Formula & Space group & System & Theory & Result \\
\hline
cubic Sc$_4$Ge$_3$ & I$\bar{4}$3d & (321) facet & r2SCAN & surface energy 1.47 J/m2 \\
rhombohedral Sb$_3$AsTe$_6$ & R3m & - & r²SCAN+rVV10 & bulk modulus 32 GPa \\
triclinic Pd$_4$Te$_3$Cl$_4$ & P$\bar{1}$ & - & HSE06+D3 & theoretical least direct gap 1.62 eV; theoretical band gap with spin-orbit coupling 1.36 eV; density 6.12 g/cm³; energy above competing phases 35 meV/atom \\
hexagonal Hg$_3$Th & P6$_3$/mmc & (10$\bar{1}$0) facet & r2SCAN & work function 3.98 eV \\